Simulation summary

Task: estimate the r²SCAN result for VAgF7 (Imma).
Answer: largest atom-resolved magnetic moment 0.46 μB, magnetisation μ0M 0.00 T and energy gain of the FM state over the most stable alternative spin configuration -73 meV per magnetic atom

Task: estimate the r2SCAN+rVV10 result for TiNiB6N6F6 (P312) (remark: the magnetic order is undecided).
Answer: largest atom-resolved magnetic moment 1.72 μB and magnetisation μ0M 0.12 T

Task: estimate the HSE result for double perovskite MoLa2LiO6.
Answer: largest atom-resolved magnetic moment 0.48 μB, magnetisation μ0M 0.09 T and energy gain of the FM state over the most stable alternative spin configuration 2 meV per magnetic atom

Q: What does r2SCAN+U give for Ni2Gd2O5 (P4/mmm)?
A: The largest atom-resolved magnetic moment is 6.96 μB, the magnetisation μ0M is 0.00 T and the energy gain of the FM state over the most stable alternative spin configuration is -92 meV per magnetic atom.